First-principles data

| Compound | System | Theory | Remark | Result |
|---|---|---|---|---|
| O vacancy with added F near the amorphous Hf0.5Zr0.5O2/amorphous SiO2 interface | 0.3 Å into the amorphous Hf0.5Zr0.5O2 from interface 1 | HISS | one site in one model; a metastable level in HSE06; the same calculation in HSE06 missed its lab check | transition level above valence band of amorphous Hf0.5Zr0.5O2 (+1/0) 5.28 eV |
| amorphous InGaZnO4 with 6.9 OH per nm² | band of the bend of OH bonded to Ga and In (the lower in wavenumber of 2 such; one mode per cell) at the reacting site before the step O-H* + O-SiMe2(NMe2)* → (O)2SiMe2* + HNMe2 (earlier: SiMe2(NMe2)2 binds at O-H and loses NMe2 as HNMe2), 1.2 nm² cell | rev-vdW-DF2 | not checked against measurements; one small patch, and a learned potential made the glass | infrared intensity (per cell, field normal to the surface) 7.7 km/mol |
| the reaction BH2OC(CH3)(CHC(CH3)(O))* → acac* + BH2* on Rh(100) | acac: acetylacetonate | rev-vdW-DF2 | not checked against measurements; a lower, chelated state may have been missed | reaction energy (each species adsorbed separately) -0.45 eV |
| hydroxylated α-cristobalite SiO2(101) (single silanols, 4.9 OH/nm²) | band of the O-H stretch of weakly hydrogen-bonded OH bonded to Si (the higher in wavenumber of 2 such; one mode per cell) at the reacting site after the step O-Hf(C5H5)(OH)2* + H2O → O-Hf(OH)3* + CpH (earlier: HfCp(NMe2)3 binds at O-H and loses NMe2 as HNMe2, then H2O replaces the grafted group's NMe2 with OH, releasing HNMe2 (twice)), 1.6 nm² cell | rev-vdW-DF2 | not checked against measurements; the product may have lower forms | infrared intensity (per cell, field normal to the surface) 0.7 km/mol |